aqueous scission of the indium–nitrogen bond in In(OH)F(H<sub>2</sub>O)-NHIn(OH)<sub>2</sub>(H<sub>2</sub>O) (a molecular model for InN) by HF in the presence of H<sub>3</sub>O⁺, 3 additional explicit water molecules, 1 M preassociated etchant, incoming ligand binds to the metal first / ωB97M-V/SMD//B3LYP-D4 (remark: this method missed its lab check; includes the metal's uptake of water; the metal may hold too few waters; forms with a further bridge, which can be much lower, were left out) / G<sub>rel</sub> of the reactant complex (RC) at 25 °C, with the infinitely separated reactants set to zero: -102.9 kJ mol⁻¹ / ΔG<sub>TS1</sub> relative to the sum of the isolated reactants (In–F bond making, T = 25 °C): -95.7 kJ mol⁻¹ / relative free energy of the pre-cleavage intermediate carrying a new non-aqua ligand on the metal (25 °C, sum of isolated reactants set to zero): -132.8 kJ mol⁻¹ / ΔG‡ of the second TS (In–N scission with H transfer, 25 °C) measured from the separated reactants: -50.7 kJ mol⁻¹ / product-complex free energy at 25 °C, referenced to the free reactants: -134.0 kJ mol⁻¹
α-cristobalite SiO<sub>2</sub>(101) with single silanols (one OH per surface Si) at 4.9 per nm², reaction O-SiMe3* + O3 → O-SiMe2(CH2-OOOH)* (oxidant's insertion; following O-H* + SiMe3(NMe2) → O-SiMe3* + HNMe2; the grafted Si is bonded to one O of the surface), cell cross-section 1.63 nm² parallel to the surface / transition-state theory on HSE06-D3(BJ)//r2SCAN+rVV10 (remark: not checked against measurements; a spin crossing wasn't calculated; one determinant describes ozone poorly) / base-10 logarithm of the rate constant (s⁻¹) at 300 °C, with the adsorbed state as the initial state: 6.7 / base-10 logarithm of the rate constant (s⁻¹) at 400 °C, with the adsorbed state as the initial state: 7.5
one neon atom on suspended defect-free monolayer 1H-WS<sub>2</sub> / RPBE-D3(0) on r2SCAN+rVV10 geometries (remark: r2SCAN+rVV10 missed its lab check on the few such cases measured; partly strain, at r2SCAN+rVV10's lattice constant) / potential energy at the permeation saddle point relative to infinite gas–sheet separation: 9.41 eV / activation energy for permeation from the physisorbed state: 9.46 eV / height of the highest peak of the crossing energy profile above the well within the opening: 0.020 eV
bare Co(0001), reaction AlMe2(OiPr) → C5H12AlO* + H* (by C-H scission; AlMe2(OiPr) = isopropoxodimethylaluminium), 0.84 nm² cell, gas at 10 Pa / transition-state theory on optB88-vdW//r2SCAN+rVV10 (remark: r2SCAN+rVV10 missed its lab check on sticking probabilities; assumes that the H is carried off; with estimated vibrations) / log10(net TOF / s⁻¹) at 150 °C, without competing reactions: 4.4 / log10(net TOF / s⁻¹) at 250 °C, without competing reactions: 4.3 / log10(net TOF / s⁻¹) at 350 °C, without competing reactions: 4.3 / log10(net TOF / s⁻¹) at 450 °C, without competing reactions: 4.3
amorphous WO3 with 4.1 OH per nm² (a model of tungsten's native oxide), reaction Ru(tmm)(CO)3 → Ru(tmm)(CO)2* + CO (Ru(tmm)(CO)3 = tricarbonyl(trimethylenemethane)ruthenium) at a full inhibitor layer of butylphosphonic acid (bound by BuPO3H2 + OH* → PC4H10O3* + H2O; 1.4 per nm²), 1.46 nm² cell / HSE06-D3(BJ)//r2SCAN+rVV10 (remark: not checked against measurements; one patch of a glass that a learned potential made) / reaction energy before product desorption, relative to the separated reactants: 0.74 eV / reaction energy to the fully separated products, referenced to the separated reactants: 0.93 eV
gas-phase reaction BBr3 + H2S → BBr2(SH) + HBr / r2SCAN-D4//PBE0-D3(BJ) (remark: not checked against measurements) / reaction enthalpy at 298 K: -8.1 kJ mol⁻¹
solid Zn4(C4H10NO)3(OMe)(Me)4 (C4H10NO has SMILES CCN([O-])CC), molecular crystal, space group R3, 1 formula unit per primitive cell / rev-vdW-DF2 / nearest Zn–C distance between neighboring molecules: 4.37 Å
aqueous equilibrium [Hf(H2O)8]⁴⁺ ⇌ [Hf(OH)(H2O)7]³⁺ + H⁺ / PBE0-D3(BJ)/SMD//B3LYP-D4 with no outer waters and a literature proton hydration energy (remark: the same calculation in ωB97M-V/SMD missed its lab check; the method's mean absolute error on like measurements is 4.1 log units) / acid dissociation constant (pKa) at 25 °C: -6.4
a-Ga-Zn-O (Ga:Zn = 2:1) containing an H_i defect, defect charge -1, hydroxyl bridging Zn and Ga via its O, with bonds of 1.93 and 1.94 Å respectively, H to next O 1.98 Å / r2SCAN meta-GGA (remark: a learned potential made the glass; this method's wavenumbers just missed their lab check) / O-H stretching mode frequency (harmonic): 3592 cm^-1 / length of the O–H bond: 0.973 Å / net Bader charge of H: 0.59 e
Al<sub>2</sub>O<sub>3</sub>-covered Al<sub>0.25</sub>Ga<sub>0.75</sub>N(0001), Ga atom (bonded to 3 N at 1.87 to 1.90 Å; 2.2 Å from the defect's centre; 1.3 Å into the Al0.25Ga0.75N from the interface at the Ga face (0001) of Al0.25Ga0.75N) at an O vacancy (charge +2; 0.8 Å into the amorphous Al2O3 from the interface at the Ga face (0001) of Al0.25Ga0.75N) in a stack / HSE06 hybrid DFT (remark: one small model of the interface; the glass has partly ordered) / ground-state Ga partial charge from intrinsic atomic orbitals: 0.93 e
reaction Ti(N(CH3)2)2(NH2)* → Ti(HN(CH3)2)(N(CH3)2)(NH)* on N/Ti-terminated TiN(100) / rev-vdW-DF2 / N-H separation at the saddle point for the dissociating bond: 1.33 Å / forming N-H bond distance at the TS: 1.33 Å / magnitude of the TS imaginary frequency with the slab atoms held fixed: 1469 cm^-1 / Bader charge on the adsorbate in the transition state (net): -0.25 e / E<sub>ZPE</sub>(TS) − E<sub>ZPE</sub>(IS): -0.12 eV
aqueous-phase peracetic acid oxidation of the Ge-Si bond in a Ge(SiH<sub>3</sub>)(OH)<sub>2</sub>-SiH<sub>3</sub> cluster representing SiGe, 3 addl. explicit H2O, 1 M etchant, alt. path (not lowest found), stepwise oxidation / ωB97M-V/SMD//B3LYP-D4 (remark: this method missed its lab check; ωB97M-V's barriers for Ge and SiGe are far above those from measured etch rates) / Gibbs free energy barrier at 25 °C (largest rise from the reactants or any preceding minimum): 78.6 kJ mol⁻¹
Ru (P63/mmc), Sn on Ru's site at the top of the slip by 1/3[1-100] on (0001) / r2SCAN meta-GGA (remark: not checked against measurements; the reference site may not be converged) / segregation energy at the site closest to the fault plane (negative = bound): -0.815 eV / change in fault energy per 1% of sites, estimated for a dilute random solid solution: -34.7 mJ/m²
amorphous HfO<sub>2</sub> with 6.7×10¹⁴ OH/cm², reaction [C4H10O3Si]H* + HfCp(NMe2)3 → [C4H10O3Si]Hf(C5H5)(NMe2)2* + HNMe2 (HfCp(NMe2)3 = (cyclopentadienyl)tris(dimethylamido)hafnium) at a full inhibitor layer of butyltrihydroxysilane (bound by Si(nBu)(OH)3 + OH* → SiC4H11O3* + H2O; 4.2 per nm²), less one molecule per cell,, cell footprint 1.19 nm² / ωB97M-V//r2SCAN+rVV10 (remark: not checked against measurements; one patch of a glass that a learned potential made; the reference layer relaxed to a lower form) / reaction energy before product desorption, relative to the separated reactants: -1.58 eV
a 7-layer stack of MoS2 in AbA BcB CaC AbA BcB CaC AbA stacking, sites lettered from the bottom, anions in capitals / HSE06 on r2SCAN+rVV10 geometries (remark: not checked against measurements) / VBM at Γ relative to the vacuum level above: -5.831 eV / layer-projected weight of the valence band maximum (VBM) on layer 1 from the bottom: 0.00 % / layer-projected weight of the valence band maximum (VBM) on layer 2 from the bottom: 0.00 % / layer-projected weight of the valence band maximum (VBM) on layer 3 from the bottom: 3 % / layer-projected weight of the valence band maximum (VBM) on layer 4 from the bottom: 12 % / layer-projected weight of the valence band maximum (VBM) on layer 5 from the bottom: 32 %
a-InGaZnO<sub>4</sub> (cooling rate 3 K/ps), O atom (bonded to 1 In and 3 Ga; 3.97 Å from the defect) at interstitial H (charge +1; as a hydroxyl; nearest metals Ga at 2.4 Å, In at 2.6 Å, Zn at 2.7 Å, Zn at 2.7 Å and Ga at 2.9 Å) / LAK on r2SCAN geometries (remark: such values missed their lab check; a learned potential made the glass) / ¹⁷O quadrupolar coupling constant C_Q: -2.97 MHz
amorphous oxide of In and Ga in the atomic ratio 3:1, O atom (bonded to 3 In; 3.14 Å from the defect) at an O vacancy holding two H (charge +2; as one H on metal and a hydroxyl; the missing O was bonded to 1 In and 2 Ga; nearest metals Ga at 1.7 Å, Ga at 2.2 Å, In at 2.4 Å, In at 3.2 Å and Ga at 3.4 Å) / HSE06 on r2SCAN geometries (remark: such values missed their lab check; a learned potential made the glass; includes a lasting rearrangement of the glass) / ¹⁷O quadrupolar coupling constant C_Q: 6.46 MHz
L12 Al<sub>3</sub>Sc(111)/L12 Al<sub>3</sub>Sc(111) interface with 8.1 × 10¹⁴ S atoms/cm², aligned leads with parallel close-packed rows, layers given bottom to top / r2SCAN meta-GGA (remark: this method missed its lab check; an idealized interface) / separation energy per unit area at the weakest plane: 0.43 J/m2
D022-TiGa<sub>3</sub> / RPBE (remark: not checked against measurements) / S<sub>F</sub>, summed over both spins: 20.6 Å⁻² / average Fermi velocity: 6.04 ×10⁵ m/s / g(E<sub>F</sub>), electronic density of states per atom at the Fermi level: 0.374 states/(eV atom)
amorphous oxide with a metal composition of In:Ga:Zn = 1:3:2, O atom (neighbours Ga at 1.82 Å (which has 4 O), Zn at 1.87 Å (4 O), Ga at 1.88 Å (3 O); 3.06 Å from the defect) at an O vacancy (charge 0; the missing O was bonded to 3 Ga; nearest metals Ga at 1.4 Å, Ga at 1.7 Å, Ga at 1.9 Å, Zn at 3.5 Å and Zn at 3.5 Å) / r2SCAN meta-GGA (remark: such values missed their lab check; a learned potential made the glass) / ¹⁷O quadrupolar coupling constant C_Q: 4.53 MHz / electric-field-gradient (EFG) asymmetry η: 0.30
amorphous oxide with a metal composition of In:Ga:Zn = 4:1:1, In atom (bonded to 5 O; to 6 O without the defect; 3.93 Å from the defect) at interstitial H (charge +1; as a hydroxyl; nearest metals Zn at 2.3 Å, In at 2.6 Å, Ga at 2.7 Å, In at 2.7 Å and In at 2.9 Å) / r2SCAN meta-GGA (remark: such values missed their lab check, which had only other elements; a learned potential made the glass; includes a lasting rearrangement of the glass; the sign means little, as η is near 1) / C_Q(¹¹⁵In): 71 MHz / electric-field-gradient (EFG) asymmetry η: 0.99
Co at the Σ13 (320)[001] symmetric tilt grain boundary in fcc Cu, substituting for Cu, 4.34 solute atoms per nm² / PBEsol + Landauer transport (remark: the same calculation in r2SCAN missed its lab check on pure metals' clean boundaries; the solute hardly binds there; the solute's site lies off the boundary plane; the functionals differ widely on the added resistance; what a magnetic solute adds depends strongly on the functional; may not be converged) / increase in resistance-area product over the clean boundary: 0.354 fΩ m² / resistance-area product: 0.469 fΩ m² / ⟨R⟩, average electron reflection probability: 35.4 % / Landauer conductance divided by cross-sectional area: 0.7536 ×10¹⁵ S/m²
chlorine incorporated in place of oxygen in an amorphous In-Zn-O network (In-to-Zn ratio of 5 to 1), at an O site with original In–O bond lengths of 2.04, 2.11 and 2.15 Å / HSE06 (relaxed in HSE06) (remark: a learned potential made the glass; not checked against measurements; one site in one model) / energy change on filling the oxygen vacancy from ½Cl<sub>2</sub> (charge 0 before and +1 after, Fermi level at the conduction band edge, negative if favourable): -2.24 eV / energy change on filling the oxygen vacancy from ½Cl<sub>2</sub> (charge +2 before and +1 after, Fermi level at the conduction band edge, negative if favourable): -1.75 eV
gas-phase reaction Ti(nPr)4 → Ti(nPr)3 + nPr / CCSD(T)//PBE0-D3(BJ) / bond dissociation enthalpy at 298 K: 261.9 kJ mol⁻¹
body-centered cubic magnesium / TASK (remark: not checked against measurements; the lattice has imaginary phonons at 295 K in one or more functionals) / S<sub>F</sub>, summed over both spins: 27.1 Å⁻² / average Fermi velocity: 12.5 ×10⁵ m/s / g(E<sub>F</sub>), electronic density of states per atom at the Fermi level: 0.326 states/(eV atom)
amorphous Ga2O3, O atom (neighbours Ga at 1.89 Å (which has 5 O), Ga at 1.90 Å (4 O), Ga at 1.93 Å (4 O); 3.84 Å from the defect) at an O vacancy (charge +2; the missing O was bonded to 3 Ga; nearest metals Ga at 1.7 Å, Ga at 2.0 Å, Ga at 2.0 Å, Ga at 3.0 Å and Ga at 3.5 Å) / LAK ΔSCF on r2SCAN geometries (remark: not checked against measurements; a learned potential made the glass; includes a lasting rearrangement of the glass; without the cell's charged background, about 0.2 eV higher per unit of positive charge) / O 1s core-level shift (CLS) from the mean O binding energy in the pristine film: 0.60 eV
interstitial-type H defect near the boundary of non-crystalline HfO<sub>2</sub> on non-crystalline InGa<sub>3</sub>Zn<sub>2</sub>O<sub>8</sub>, d = 3.8 Å from interface 2 into a-HfO<sub>2</sub>, bonding: 1 O (q = +1), 3 Hf (q = -1) / HISS (remark: one site in one model; includes a wider rearrangement of the stack; the same calculation in HSE06 missed its lab check) / defect effective U parameter centered on charge state 0: -3.83 eV
gas-phase ion-pair process e⁻ + RuO(OH) → RuO⁺ + OH⁻ + e⁻ / r2SCAN-D4//ωB97X-D3(BJ) (remark: not checked against measurements; a ground state's spin is unsure) / minimum energy thermochemically required for the reaction at 0 K: 11.07 eV
ScAgSn (P-62m), r2SCAN structure / r2SCAN meta-GGA / average Fermi velocity: 3.43 ×10⁵ m/s
otherwise H-terminated Si(110), band of the scissor of SiH2 bonded to C and Si (one mode per cell) at the reacting site after the step SiH3CH3(g) → SiH2CH3* + H* (at two bonded surface atoms (bare Si and bare Si)), cell covering 1.3 square nanometres / r2SCAN+rVV10 (remark: the product may have lower forms) / harmonic frequency ω: 934 cm^-1 / ω<sub>harm</sub> (D in place of H): 686 cm^-1
isolated neutral V–Mn diatomic system, collision: head-on, energy: CM frame, electronic state: lowest found / scalar-relativistic r2SCAN (remark: not checked against measurements; r2SCAN's free V atom has a configuration that isn't the lowest in CCSD(T)) / distance of closest approach at 1 eV: 1.396 Å / distance of closest approach at 3 eV: 1.332 Å / distance of closest approach at 10 eV: 1.216 Å / distance of closest approach at 30 eV: 1.069 Å / distance of closest approach at 100 eV: 0.870 Å
regular Si-O bond near the interface of SiO2 on the polar faces of GaN, 1.3 Å into the amorphous SiO2 from interface 1, the Ga face, (0001), of GaN against SiO2, total charge 0, reaction: among the atoms of Si-O + H2, a step that breaks Ga-O and H-H and forms Ga-H and O-H / RPBE (remark: one path at one site in one model; not checked against measurements) / reaction energy: 0.12 eV